Relaxed structures from a DFT study of an adlayer of C2H5 on Al/Cu-terminated η2-CuAl(001) (axes b < c < a)

They can include metastable forms and reference structures, such as a clean host or a free molecule. Learned potentials proposed many of the starting structures, and made any amorphous part.

A slab (Al60C10Cu55H25), relaxed in rev-vdW-DF2 with the first 80 atoms held:
150
Lattice="11.861 0 0 -5.7262 10.3872 0 0 0 30" pbc="T T F"
Al 3.222 1.439 6
Cu 5.719 1.651 6.026
Al -0.295 3.516 6
Cu 2.202 3.728 6.026
Al 8.048 5.594 6
Cu -1.315 5.806 6.026
Al 4.531 7.671 6
Cu 7.028 7.883 6.026
Al 1.013 9.749 6
Cu 3.511 9.961 6.026
Al 8.217 1.863 6.053
Al 4.699 3.94 6.053
Al 1.182 6.018 6.053
Al -2.335 8.095 6.053
Al 6.008 10.173 6.053
Cu 1.074 1.818 7.314
Cu 9.417 3.895 7.314
Cu 5.9 5.973 7.314
Cu 2.382 8.05 7.314
Cu -1.135 10.128 7.314
Cu 10.333 1.429 7.399
Cu 6.815 3.507 7.399
Cu 3.298 5.584 7.399
Cu -0.219 7.662 7.399
Cu -3.737 9.739 7.399
Al 5.745 1.694 8.638
Al 2.228 3.772 8.638
Al -1.29 5.849 8.638
Al 7.054 7.926 8.638
Al 3.536 10.004 8.638
Al 2.954 0.985 8.86
Al -0.563 3.063 8.86
Al 7.78 5.14 8.86
Al 4.263 7.217 8.86
Al 0.745 9.295 8.86
Al 0.163 0.276 9.083
Al 8.507 2.353 9.083
Al 4.989 4.431 9.083
Al 1.472 6.508 9.083
Al -2.046 8.586 9.083
Cu 7.436 0.541 10.321
Cu 3.919 2.618 10.321
Cu 0.401 4.696 10.321
Cu -3.116 6.773 10.321
Cu 5.227 8.851 10.321
Cu 4.834 0.152 10.406
Cu 1.317 2.229 10.406
Cu -2.201 4.307 10.406
Cu 6.143 6.384 10.406
Cu 2.625 8.462 10.406
Al 9.552 0.107 11.668
Cu 0.189 0.319 11.694
Al 2.686 0.531 11.72
Al 6.035 2.185 11.668
Cu 8.532 2.397 11.694
Al -0.832 2.608 11.72
Al 2.517 4.262 11.668
Cu 5.015 4.474 11.694
Al 7.512 4.686 11.72
Al -1 6.34 11.668
Cu 1.497 6.551 11.694
Al 3.995 6.763 11.72
Al -4.518 8.417 11.668
Cu -2.02 8.629 11.694
Al 0.477 8.841 11.72
Cu 7.404 0.486 12.982
Cu 3.886 2.564 12.982
Cu 0.369 4.641 12.982
Cu -3.148 6.718 12.982
Cu 5.195 8.796 12.982
Cu 4.802 0.097 13.067
Cu 1.284 2.175 13.067
Cu -2.233 4.252 13.067
Cu 6.111 6.33 13.067
Cu 2.593 8.407 13.067
Al 0.214 0.362 14.305
Al 8.557 2.44 14.305
Al 5.04 4.517 14.305
Al 1.523 6.595 14.305
Al -1.995 8.672 14.305
Al 5.755 1.708 14.633
Al 2.238 3.786 14.633
Al -1.28 5.863 14.633
Al 7.064 7.941 14.633
Al 3.546 10.018 14.633
Al 2.967 1.009 14.678
Al -0.551 3.086 14.678
Al 7.793 5.164 14.678
Al 4.275 7.241 14.678
Al 0.758 9.319 14.678
Cu 10.267 1.314 16.032
Cu 6.749 3.392 16.032
Cu 3.232 5.469 16.032
Cu -0.286 7.546 16.031
Cu -3.803 9.624 16.031
Cu 7.726 1.028 16.192
Cu 4.209 3.105 16.192
Cu 0.691 5.183 16.192
Cu -2.826 7.26 16.192
Cu 5.517 9.338 16.192
Al 0.645 1.087 17.072
Cu 3.086 1.197 17.131
Al 8.988 3.165 17.072
Cu -0.432 3.274 17.132
Al 5.471 5.242 17.071
Cu 7.912 5.352 17.132
Al 1.953 7.319 17.072
Cu 4.394 7.429 17.132
Al -1.564 9.397 17.071
Cu 0.877 9.507 17.131
Al 5.625 1.488 17.664
Al 2.107 3.566 17.664
Al -1.41 5.643 17.664
Al 6.933 7.721 17.664
Al 3.416 9.798 17.664
H 11.57 0.344 19.555
C 5.946 1.817 19.616
H 8.052 2.421 19.555
C 2.429 3.894 19.616
H 4.535 4.497 19.554
C -1.088 5.973 19.616
H 1.018 6.576 19.554
C 7.255 8.05 19.616
H -2.499 8.654 19.555
C 3.737 10.127 19.616
H 10.441 1.703 19.684
H 6.922 3.78 19.684
H 3.407 5.857 19.684
H -0.11 7.935 19.683
H -3.629 10.013 19.684
C 10.613 0.665 20.013
H 6.112 0.805 20.033
C 7.095 2.741 20.013
H 2.594 2.882 20.033
C 3.579 4.818 20.013
H -0.923 4.961 20.034
C 0.062 6.897 20.012
H 7.422 7.038 20.033
C -3.456 8.975 20.012
H 3.903 9.116 20.034
H 8.514 0.095 20.055
H 4.997 2.17 20.055
H 1.48 4.249 20.055
H -2.037 6.328 20.055
H 6.306 8.404 20.055
H 10.783 0.687 21.103
H 7.265 2.764 21.103
H 3.75 4.84 21.103
H 0.232 6.919 21.103
H -3.286 8.997 21.103

A slab (Al60C10Cu55H25), relaxed in rev-vdW-DF2 with the first 80 atoms held:
150
Lattice="11.861 0 0 -5.7262 10.3872 0 0 0 30" pbc="T T F"
Al 3.222 1.439 6
Cu 5.719 1.651 6.026
Al -0.295 3.516 6
Cu 2.202 3.728 6.026
Al 8.048 5.594 6
Cu -1.315 5.806 6.026
Al 4.531 7.671 6
Cu 7.028 7.883 6.026
Al 1.013 9.749 6
Cu 3.511 9.961 6.026
Al 8.217 1.863 6.053
Al 4.699 3.94 6.053
Al 1.182 6.018 6.053
Al -2.335 8.095 6.053
Al 6.008 10.173 6.053
Cu 1.074 1.818 7.314
Cu 9.417 3.895 7.314
Cu 5.9 5.973 7.314
Cu 2.382 8.05 7.314
Cu -1.135 10.128 7.314
Cu 10.333 1.429 7.399
Cu 6.815 3.507 7.399
Cu 3.298 5.584 7.399
Cu -0.219 7.662 7.399
Cu -3.737 9.739 7.399
Al 5.745 1.694 8.638
Al 2.228 3.772 8.638
Al -1.29 5.849 8.638
Al 7.054 7.926 8.638
Al 3.536 10.004 8.638
Al 2.954 0.985 8.86
Al -0.563 3.063 8.86
Al 7.78 5.14 8.86
Al 4.263 7.217 8.86
Al 0.745 9.295 8.86
Al 0.163 0.276 9.083
Al 8.507 2.353 9.083
Al 4.989 4.431 9.083
Al 1.472 6.508 9.083
Al -2.046 8.586 9.083
Cu 7.436 0.541 10.321
Cu 3.919 2.618 10.321
Cu 0.401 4.696 10.321
Cu -3.116 6.773 10.321
Cu 5.227 8.851 10.321
Cu 4.834 0.152 10.406
Cu 1.317 2.229 10.406
Cu -2.201 4.307 10.406
Cu 6.143 6.384 10.406
Cu 2.625 8.462 10.406
Al 9.552 0.107 11.668
Cu 0.189 0.319 11.694
Al 2.686 0.531 11.72
Al 6.035 2.185 11.668
Cu 8.532 2.397 11.694
Al -0.832 2.608 11.72
Al 2.517 4.262 11.668
Cu 5.015 4.474 11.694
Al 7.512 4.686 11.72
Al -1 6.34 11.668
Cu 1.497 6.551 11.694
Al 3.995 6.763 11.72
Al -4.518 8.417 11.668
Cu -2.02 8.629 11.694
Al 0.477 8.841 11.72
Cu 7.404 0.486 12.982
Cu 3.886 2.564 12.982
Cu 0.369 4.641 12.982
Cu -3.148 6.718 12.982
Cu 5.195 8.796 12.982
Cu 4.802 0.097 13.067
Cu 1.284 2.175 13.067
Cu -2.233 4.252 13.067
Cu 6.111 6.33 13.067
Cu 2.593 8.407 13.067
Al 0.214 0.362 14.305
Al 8.557 2.44 14.305
Al 5.04 4.517 14.305
Al 1.523 6.595 14.305
Al -1.995 8.672 14.305
Al 5.754 1.711 14.628
Al 2.237 3.788 14.628
Al -1.281 5.866 14.628
Al 7.063 7.943 14.628
Al 3.545 10.02 14.628
Al 2.969 1.01 14.685
Al -0.548 3.087 14.685
Al 7.795 5.165 14.685
Al 4.278 7.242 14.685
Al 0.76 9.32 14.685
Cu 10.262 1.315 16.029
Cu 6.745 3.393 16.029
Cu 3.228 5.47 16.029
Cu -0.29 7.548 16.029
Cu -3.807 9.625 16.029
Cu 7.715 1.015 16.173
Cu 4.197 3.092 16.173
Cu 0.68 5.17 16.173
Cu -2.838 7.247 16.173
Cu 5.506 9.325 16.173
Al 0.633 1.084 17.082
Cu 3.068 1.196 17.146
Al 8.977 3.162 17.082
Cu -0.449 3.274 17.146
Al 5.459 5.239 17.082
Cu 7.894 5.351 17.146
Al 1.942 7.317 17.082
Cu 4.377 7.428 17.146
Al -1.576 9.394 17.082
Cu 0.86 9.506 17.146
Al 5.628 1.494 17.655
Al 2.111 3.571 17.655
Al -1.407 5.649 17.655
Al 6.937 7.726 17.655
Al 3.42 9.804 17.655
C 5.847 2.004 19.576
C 2.33 4.082 19.576
C -1.187 6.159 19.576
C 7.157 8.237 19.576
C 3.638 10.314 19.576
H 9.166 1.012 19.659
H 5.649 3.089 19.659
H 2.132 5.167 19.659
H -1.386 7.244 19.659
H -4.902 9.322 19.658
H 6.904 1.861 19.864
H 3.387 3.939 19.864
H -0.13 6.017 19.864
H -3.647 8.095 19.863
H 4.695 10.171 19.864
H 3.86 1.349 20.229
H 0.343 3.427 20.23
H 8.686 5.504 20.229
H 5.169 7.583 20.23
H 1.651 9.659 20.229
H 5.124 0.132 20.459
C 4.92 1.215 20.506
H 1.607 2.209 20.46
C 1.402 3.292 20.506
H -1.911 4.287 20.46
C -2.115 5.37 20.506
H 6.433 6.365 20.46
C 6.229 7.448 20.506
H 2.915 8.442 20.459
C 2.711 9.524 20.506
H 5.024 1.521 21.56
H 1.507 3.599 21.561
H -2.011 5.676 21.561
H 6.334 7.755 21.561
H 2.815 9.831 21.56

A slab (Al60C10Cu55H25), relaxed in rev-vdW-DF2 with the first 80 atoms held:
150
Lattice="11.861 0 0 -5.7262 10.3872 0 0 0 30" pbc="T T F"
Al 3.222 1.439 6
Cu 5.719 1.651 6.026
Al -0.295 3.516 6
Cu 2.202 3.728 6.026
Al 8.048 5.594 6
Cu -1.315 5.806 6.026
Al 4.531 7.671 6
Cu 7.028 7.883 6.026
Al 1.013 9.749 6
Cu 3.511 9.961 6.026
Al 8.217 1.863 6.053
Al 4.699 3.94 6.053
Al 1.182 6.018 6.053
Al -2.335 8.095 6.053
Al 6.008 10.173 6.053
Cu 1.074 1.818 7.314
Cu 9.417 3.895 7.314
Cu 5.9 5.973 7.314
Cu 2.382 8.05 7.314
Cu -1.135 10.128 7.314
Cu 10.333 1.429 7.399
Cu 6.815 3.507 7.399
Cu 3.298 5.584 7.399
Cu -0.219 7.662 7.399
Cu -3.737 9.739 7.399
Al 5.745 1.694 8.638
Al 2.228 3.772 8.638
Al -1.29 5.849 8.638
Al 7.054 7.926 8.638
Al 3.536 10.004 8.638
Al 2.954 0.985 8.86
Al -0.563 3.063 8.86
Al 7.78 5.14 8.86
Al 4.263 7.217 8.86
Al 0.745 9.295 8.86
Al 0.163 0.276 9.083
Al 8.507 2.353 9.083
Al 4.989 4.431 9.083
Al 1.472 6.508 9.083
Al -2.046 8.586 9.083
Cu 7.436 0.541 10.321
Cu 3.919 2.618 10.321
Cu 0.401 4.696 10.321
Cu -3.116 6.773 10.321
Cu 5.227 8.851 10.321
Cu 4.834 0.152 10.406
Cu 1.317 2.229 10.406
Cu -2.201 4.307 10.406
Cu 6.143 6.384 10.406
Cu 2.625 8.462 10.406
Al 9.552 0.107 11.668
Cu 0.189 0.319 11.694
Al 2.686 0.531 11.72
Al 6.035 2.185 11.668
Cu 8.532 2.397 11.694
Al -0.832 2.608 11.72
Al 2.517 4.262 11.668
Cu 5.015 4.474 11.694
Al 7.512 4.686 11.72
Al -1 6.34 11.668
Cu 1.497 6.551 11.694
Al 3.995 6.763 11.72
Al -4.518 8.417 11.668
Cu -2.02 8.629 11.694
Al 0.477 8.841 11.72
Cu 7.404 0.486 12.982
Cu 3.886 2.564 12.982
Cu 0.369 4.641 12.982
Cu -3.148 6.718 12.982
Cu 5.195 8.796 12.982
Cu 4.802 0.097 13.067
Cu 1.284 2.175 13.067
Cu -2.233 4.252 13.067
Cu 6.111 6.33 13.067
Cu 2.593 8.407 13.067
Al 0.214 0.362 14.305
Al 8.557 2.44 14.305
Al 5.04 4.517 14.305
Al 1.523 6.595 14.305
Al -1.995 8.672 14.305
Al 5.755 1.709 14.634
Al 2.238 3.784 14.633
Al -1.285 5.865 14.63
Al 7.06 7.946 14.629
Al 3.547 10.022 14.631
Al 2.969 1.006 14.68
Al -0.55 3.085 14.68
Al 7.792 5.162 14.678
Al 4.278 7.243 14.683
Al 0.764 9.322 14.684
Cu 10.266 1.314 16.033
Cu 6.749 3.391 16.032
Cu 3.228 5.47 16.029
Cu -0.287 7.55 16.022
Cu -3.806 9.624 16.034
Cu 7.722 1.025 16.197
Cu 4.207 3.104 16.188
Cu 0.681 5.174 16.167
Cu -2.836 7.257 16.174
Cu 5.513 9.333 16.195
Al 0.639 1.084 17.081
Cu 3.077 1.203 17.134
Al 8.986 3.159 17.081
Cu -0.439 3.276 17.138
Al 5.471 5.243 17.07
Cu 7.911 5.349 17.133
Al 1.947 7.32 17.073
Cu 4.381 7.427 17.142
Al -1.567 9.4 17.068
Cu 0.862 9.51 17.143
Al -1.408 5.649 17.649
Al 5.626 1.502 17.673
Al 2.101 3.572 17.657
Al 6.934 7.711 17.662
Al 3.416 9.796 17.665
C -1.138 6.223 19.547
C 5.798 1.923 19.625
H 8.84 1.957 19.603
C 2.328 4.086 19.577
H 5.531 4.101 19.63
C 7.12 8.119 19.615
C 3.585 10.205 19.619
H -5.174 10.27 19.6
H 10.574 1.608 19.669
H 7.222 3.593 19.685
H 1.781 5.033 19.732
H -0.055 6.355 19.718
H -1.588 7.227 19.657
H -3.447 9.886 19.677
H 3.393 4.313 19.755
H 6.495 1.178 20.049
C 9.59 1.262 20.027
H 4.804 1.681 20.047
C 6.212 3.333 20.044
H -3.973 7.435 20.018
H 4.359 9.532 20.028
C -4.44 9.558 20.027
H 6.16 7.788 20.055
H 2.627 9.864 20.053
H 2.384 2.069 20.435
H 0.767 2.788 20.407
H -2.821 5.135 20.436
H -1.291 4.244 20.477
C 1.835 3.017 20.559
C -1.732 5.25 20.571
H 9.566 1.409 21.121
H 6.207 3.466 21.139
H -4.469 9.702 21.122
H 1.954 3.33 21.61
H -1.567 5.583 21.61

A slab (Al60C10Cu55H25), relaxed in rev-vdW-DF2 with the first 80 atoms held:
150
Lattice="11.861 0 0 -5.7262 10.3872 0 0 0 30" pbc="T T F"
Al 3.222 1.439 6
Cu 5.719 1.651 6.026
Al -0.295 3.516 6
Cu 2.202 3.728 6.026
Al 8.048 5.594 6
Cu -1.315 5.806 6.026
Al 4.531 7.671 6
Cu 7.028 7.883 6.026
Al 1.013 9.749 6
Cu 3.511 9.961 6.026
Al 8.217 1.863 6.053
Al 4.699 3.94 6.053
Al 1.182 6.018 6.053
Al -2.335 8.095 6.053
Al 6.008 10.173 6.053
Cu 1.074 1.818 7.314
Cu 9.417 3.895 7.314
Cu 5.9 5.973 7.314
Cu 2.382 8.05 7.314
Cu -1.135 10.128 7.314
Cu 10.333 1.429 7.399
Cu 6.815 3.507 7.399
Cu 3.298 5.584 7.399
Cu -0.219 7.662 7.399
Cu -3.737 9.739 7.399
Al 5.745 1.694 8.638
Al 2.228 3.772 8.638
Al -1.29 5.849 8.638
Al 7.054 7.926 8.638
Al 3.536 10.004 8.638
Al 2.954 0.985 8.86
Al -0.563 3.063 8.86
Al 7.78 5.14 8.86
Al 4.263 7.217 8.86
Al 0.745 9.295 8.86
Al 0.163 0.276 9.083
Al 8.507 2.353 9.083
Al 4.989 4.431 9.083
Al 1.472 6.508 9.083
Al -2.046 8.586 9.083
Cu 7.436 0.541 10.321
Cu 3.919 2.618 10.321
Cu 0.401 4.696 10.321
Cu -3.116 6.773 10.321
Cu 5.227 8.851 10.321
Cu 4.834 0.152 10.406
Cu 1.317 2.229 10.406
Cu -2.201 4.307 10.406
Cu 6.143 6.384 10.406
Cu 2.625 8.462 10.406
Al 9.552 0.107 11.668
Cu 0.189 0.319 11.694
Al 2.686 0.531 11.72
Al 6.035 2.185 11.668
Cu 8.532 2.397 11.694
Al -0.832 2.608 11.72
Al 2.517 4.262 11.668
Cu 5.015 4.474 11.694
Al 7.512 4.686 11.72
Al -1 6.34 11.668
Cu 1.497 6.551 11.694
Al 3.995 6.763 11.72
Al -4.518 8.417 11.668
Cu -2.02 8.629 11.694
Al 0.477 8.841 11.72
Cu 7.404 0.486 12.982
Cu 3.886 2.564 12.982
Cu 0.369 4.641 12.982
Cu -3.148 6.718 12.982
Cu 5.195 8.796 12.982
Cu 4.802 0.097 13.067
Cu 1.284 2.175 13.067
Cu -2.233 4.252 13.067
Cu 6.111 6.33 13.067
Cu 2.593 8.407 13.067
Al 0.214 0.362 14.305
Al 8.557 2.44 14.305
Al 5.04 4.517 14.305
Al 1.523 6.595 14.305
Al -1.995 8.672 14.305
Al 5.757 1.709 14.63
Al 2.234 3.786 14.631
Al -1.282 5.865 14.63
Al 7.06 7.946 14.63
Al 3.549 10.019 14.632
Al 2.968 1.006 14.679
Al -0.551 3.085 14.681
Al 7.795 5.166 14.684
Al 4.28 7.243 14.684
Al 0.763 9.319 14.684
Cu 10.265 1.315 16.035
Cu 6.749 3.392 16.029
Cu 3.231 5.471 16.025
Cu -0.288 7.547 16.027
Cu -3.805 9.623 16.032
Cu 7.722 1.02 16.185
Cu 4.201 3.097 16.168
Cu 0.684 5.176 16.173
Cu -2.838 7.25 16.177
Cu 5.513 9.335 16.199
Al 0.641 1.084 17.082
Cu 3.078 1.199 17.135
Al 8.985 3.162 17.082
Cu -0.435 3.275 17.14
Al 5.466 5.242 17.073
Cu 7.901 5.347 17.145
Al 1.947 7.32 17.075
Cu 4.38 7.431 17.143
Al -1.569 9.395 17.072
Cu 0.863 9.507 17.143
Al 5.625 1.497 17.653
Al 2.112 3.568 17.655
Al -1.407 5.644 17.656
Al 6.937 7.716 17.664
Al 3.416 9.807 17.672
C 5.858 1.983 19.578
H 9.072 2.017 19.633
C 2.394 4.113 19.559
H 2.13 5.183 19.642
C -1.178 6.172 19.573
C 7.124 8.135 19.614
C 3.579 10.223 19.626
H -5.219 10.273 19.581
H 10.755 1.483 19.691
H 5.536 3.033 19.702
H -1.494 7.228 19.666
H -3.483 9.928 19.661
H 6.935 1.962 19.814
H 3.474 4.046 19.783
H -0.101 6.15 19.819
C 9.74 1.238 20.047
H -3.949 7.475 20.015
C -4.469 9.583 20.014
H 2.579 9.996 20.041
H 6.175 7.783 20.061
H 4.262 9.466 20.053
H 4 1.093 20.325
H 8.813 5.284 20.302
H 5.401 0.013 20.427
H 0.501 3.348 20.352
C 5.083 1.065 20.53
H 1.851 2.211 20.505
H -1.636 4.235 20.488
C -1.97 5.284 20.538
C 1.583 3.279 20.556
H 9.735 1.371 21.142
H -4.5 9.736 21.107
H 5.222 1.347 21.587
H 1.739 3.605 21.599
H -1.866 5.61 21.587

A slab (Al60C12Cu55H30), relaxed in rev-vdW-DF2 with the first 80 atoms held:
157
Lattice="11.861 0 0 -5.7262 10.3872 0 0 0 30" pbc="T T F"
Al 3.222 1.439 6
Cu 5.719 1.651 6.026
Al -0.295 3.516 6
Cu 2.202 3.728 6.026
Al 8.048 5.594 6
Cu -1.315 5.806 6.026
Al 4.531 7.671 6
Cu 7.028 7.883 6.026
Al 1.013 9.749 6
Cu 3.511 9.961 6.026
Al 8.217 1.863 6.053
Al 4.699 3.94 6.053
Al 1.182 6.018 6.053
Al -2.335 8.095 6.053
Al 6.008 10.173 6.053
Cu 1.074 1.818 7.314
Cu 9.417 3.895 7.314
Cu 5.9 5.973 7.314
Cu 2.382 8.05 7.314
Cu -1.135 10.128 7.314
Cu 10.333 1.429 7.399
Cu 6.815 3.507 7.399
Cu 3.298 5.584 7.399
Cu -0.219 7.662 7.399
Cu -3.737 9.739 7.399
Al 5.745 1.694 8.638
Al 2.228 3.772 8.638
Al -1.29 5.849 8.638
Al 7.054 7.926 8.638
Al 3.536 10.004 8.638
Al 2.954 0.985 8.86
Al -0.563 3.063 8.86
Al 7.78 5.14 8.86
Al 4.263 7.217 8.86
Al 0.745 9.295 8.86
Al 0.163 0.276 9.083
Al 8.507 2.353 9.083
Al 4.989 4.431 9.083
Al 1.472 6.508 9.083
Al -2.046 8.586 9.083
Cu 7.436 0.541 10.321
Cu 3.919 2.618 10.321
Cu 0.401 4.696 10.321
Cu -3.116 6.773 10.321
Cu 5.227 8.851 10.321
Cu 4.834 0.152 10.406
Cu 1.317 2.229 10.406
Cu -2.201 4.307 10.406
Cu 6.143 6.384 10.406
Cu 2.625 8.462 10.406
Al 9.552 0.107 11.668
Cu 0.189 0.319 11.694
Al 2.686 0.531 11.72
Al 6.035 2.185 11.668
Cu 8.532 2.397 11.694
Al -0.832 2.608 11.72
Al 2.517 4.262 11.668
Cu 5.015 4.474 11.694
Al 7.512 4.686 11.72
Al -1 6.34 11.668
Cu 1.497 6.551 11.694
Al 3.995 6.763 11.72
Al -4.518 8.417 11.668
Cu -2.02 8.629 11.694
Al 0.477 8.841 11.72
Cu 7.404 0.486 12.982
Cu 3.886 2.564 12.982
Cu 0.369 4.641 12.982
Cu -3.148 6.718 12.982
Cu 5.195 8.796 12.982
Cu 4.802 0.097 13.067
Cu 1.284 2.175 13.067
Cu -2.233 4.252 13.067
Cu 6.111 6.33 13.067
Cu 2.593 8.407 13.067
Al 0.214 0.362 14.305
Al 8.557 2.44 14.305
Al 5.04 4.517 14.305
Al 1.523 6.595 14.305
Al -1.995 8.672 14.305
Al 5.744 1.682 14.65
Al 2.235 3.768 14.633
Al -1.285 5.885 14.62
Al 7.079 7.954 14.624
Al 3.537 10.007 14.64
Al 2.949 0.981 14.659
Al -0.564 3.091 14.672
Al 7.798 5.174 14.688
Al 4.288 7.232 14.666
Al 0.748 9.295 14.66
Cu 10.287 1.293 16.027
Cu 6.751 3.386 16.015
Cu 3.201 5.477 16.013
Cu 0.666 5.162 16.135
Cu -0.348 7.572 16.062
Cu -3.76 9.581 16.085
Cu 7.731 1.024 16.181
Cu 4.205 3.103 16.16
Cu -2.849 7.233 16.204
Cu 5.52 9.313 16.179
Al 5.448 5.245 17.029
Al 0.702 1.047 17.075
Cu 3.178 1.137 17.08
Al 9.004 3.147 17.058
Cu -0.392 3.223 17.119
Al 1.879 7.347 17.065
Cu 4.31 7.44 17.109
Cu 0.768 9.556 17.087
Cu 7.895 5.325 17.151
Al 2.131 3.534 17.631
Al -1.409 5.597 17.635
Al -1.696 9.18 17.624
Al 3.388 9.807 17.647
Al 5.639 1.522 17.669
Al 6.884 7.675 17.663
H 8.135 2.385 19.467
C 2.487 4.121 19.516
H 11.469 0.504 19.606
H 10.277 1.803 19.643
C 5.988 1.974 19.595
H 7.13 3.84 19.564
H 2.219 5.194 19.566
C -0.896 5.777 19.559
C -1.829 9.062 19.625
C 3.666 10.179 19.599
H 3.58 4.083 19.674
H 0.012 5.164 19.665
C 6.696 7.843 19.659
H -0.582 6.814 19.752
H 4.696 6.932 19.805
H 3.519 0.809 19.928
C 7.221 2.805 19.931
H 6.365 8.868 19.886
H -3.669 10.203 19.944
H 8.412 0.104 20.004
C 10.478 0.784 20.012
H 5.083 2.464 19.998
H -2.245 8.1 19.95
H -0.782 9.078 19.985
H 3.871 9.189 20.045
H 6.046 0.991 20.099
H 6.025 5.793 20.077
H -4.181 7.721 20.136
C 5.704 6.835 20.249
C -2.61 10.221 20.244
H -2.181 4.245 20.445
H 0.667 3.316 20.451
H -2.905 5.859 20.454
H 2.087 2.284 20.641
C 1.758 3.332 20.61
C -1.952 5.316 20.567
H 7.423 2.856 21.016
H 10.596 0.849 21.108
H 5.59 6.961 21.34
H -2.584 10.203 21.349
H 1.933 3.761 21.612
H -1.617 5.458 21.609

A slab (Al60C12Cu55H30), relaxed in rev-vdW-DF2 with the first 80 atoms held:
157
Lattice="11.861 0 0 -5.7262 10.3872 0 0 0 30" pbc="T T F"
Al 3.222 1.439 6
Cu 5.719 1.651 6.026
Al -0.295 3.516 6
Cu 2.202 3.728 6.026
Al 8.048 5.594 6
Cu -1.315 5.806 6.026
Al 4.531 7.671 6
Cu 7.028 7.883 6.026
Al 1.013 9.749 6
Cu 3.511 9.961 6.026
Al 8.217 1.863 6.053
Al 4.699 3.94 6.053
Al 1.182 6.018 6.053
Al -2.335 8.095 6.053
Al 6.008 10.173 6.053
Cu 1.074 1.818 7.314
Cu 9.417 3.895 7.314
Cu 5.9 5.973 7.314
Cu 2.382 8.05 7.314
Cu -1.135 10.128 7.314
Cu 10.333 1.429 7.399
Cu 6.815 3.507 7.399
Cu 3.298 5.584 7.399
Cu -0.219 7.662 7.399
Cu -3.737 9.739 7.399
Al 5.745 1.694 8.638
Al 2.228 3.772 8.638
Al -1.29 5.849 8.638
Al 7.054 7.926 8.638
Al 3.536 10.004 8.638
Al 2.954 0.985 8.86
Al -0.563 3.063 8.86
Al 7.78 5.14 8.86
Al 4.263 7.217 8.86
Al 0.745 9.295 8.86
Al 0.163 0.276 9.083
Al 8.507 2.353 9.083
Al 4.989 4.431 9.083
Al 1.472 6.508 9.083
Al -2.046 8.586 9.083
Cu 7.436 0.541 10.321
Cu 3.919 2.618 10.321
Cu 0.401 4.696 10.321
Cu -3.116 6.773 10.321
Cu 5.227 8.851 10.321
Cu 4.834 0.152 10.406
Cu 1.317 2.229 10.406
Cu -2.201 4.307 10.406
Cu 6.143 6.384 10.406
Cu 2.625 8.462 10.406
Al 9.552 0.107 11.668
Cu 0.189 0.319 11.694
Al 2.686 0.531 11.72
Al 6.035 2.185 11.668
Cu 8.532 2.397 11.694
Al -0.832 2.608 11.72
Al 2.517 4.262 11.668
Cu 5.015 4.474 11.694
Al 7.512 4.686 11.72
Al -1 6.34 11.668
Cu 1.497 6.551 11.694
Al 3.995 6.763 11.72
Al -4.518 8.417 11.668
Cu -2.02 8.629 11.694
Al 0.477 8.841 11.72
Cu 7.404 0.486 12.982
Cu 3.886 2.564 12.982
Cu 0.369 4.641 12.982
Cu -3.148 6.718 12.982
Cu 5.195 8.796 12.982
Cu 4.802 0.097 13.067
Cu 1.284 2.175 13.067
Cu -2.233 4.252 13.067
Cu 6.111 6.33 13.067
Cu 2.593 8.407 13.067
Al 0.214 0.362 14.305
Al 8.557 2.44 14.305
Al 5.04 4.517 14.305
Al 1.523 6.595 14.305
Al -1.995 8.672 14.305
Al 5.757 1.698 14.632
Al 2.238 3.811 14.619
Al -1.26 5.875 14.622
Al 7.057 7.926 14.628
Al 2.956 1.015 14.672
Al -0.541 3.098 14.685
Al 7.804 5.149 14.672
Al 4.263 7.212 14.661
Al 0.74 9.296 14.661
Al 3.516 9.993 14.658
Cu 10.264 1.317 15.998
Cu 6.711 3.399 16.036
Cu -3.787 9.598 16.021
Cu 3.165 5.493 16.081
Cu -0.228 7.505 16.075
Cu 5.512 9.316 16.134
Cu 7.725 1.044 16.197
Cu 4.179 3.088 16.16
Cu 0.674 5.152 16.208
Cu -2.828 7.229 16.151
Al 0.645 1.068 17.04
Al 8.959 3.175 17.049
Al -1.497 9.356 17.049
Cu 3.104 1.138 17.116
Cu -0.464 3.252 17.146
Al 5.388 5.269 17.084
Cu 7.825 5.368 17.117
Cu 4.265 7.489 17.085
Cu 0.998 9.439 17.085
Al 5.626 1.439 17.622
Al 2.1 3.515 17.644
Al -1.45 5.615 17.641
Al 6.89 7.721 17.622
Al 1.813 7.096 17.655
Al 3.472 9.858 17.68
H 10.014 2.179 19.396
C 9.766 0.017 19.531
C 5.689 1.787 19.593
C 2.339 3.55 19.633
H 5.232 3.929 19.615
C -1.572 6.074 19.587
H -1.76 7.161 19.63
C 7.118 8.211 19.55
H -4.837 9.309 19.634
H 5.128 10.219 19.569
H 6.961 3.559 19.728
C 1.78 7.048 19.666
H 8.206 5.423 19.797
H -3.707 7.975 19.846
H 8.398 1.681 19.948
H 3.131 2.816 19.853
H 2.851 7.022 19.95
H 1.467 9.216 19.88
H 6.429 1.091 20.025
H 4.709 1.439 19.97
C 9.469 1.436 20.007
C 5.963 3.218 20.045
H 2.732 4.529 19.95
H -0.609 5.908 20.089
H 1.347 6.118 20.058
H 0.013 8.253 20.146
H 0.73 2.162 20.161
H 0.231 3.859 20.185
H 5.077 7.741 20.198
H 3.594 9.671 20.225
C -2.685 5.32 20.315
C 1.101 8.266 20.304
C 1.071 3.182 20.41
H 9.391 4.242 20.379
H 6.223 6.412 20.43
C 6.118 7.508 20.475
H 9.784 1.606 21.052
H 5.906 3.336 21.141
H -2.832 5.687 21.346
H 1.272 8.313 21.394
H 1.232 3.209 21.501
H 6.248 7.804 21.53
